First-principles data

crystal & space group & theory & result \\
\hline
NaMn$_{4}$SbSe$_{3}$ & No. 44 & r2SCAN & average volume per atom 25.1 Å³/atom \\
cerium iron ruthenium boride (CeFeRuB$_{6}$) & No. 44 & r2SCAN & magnetization M 0.00 μB/atom \\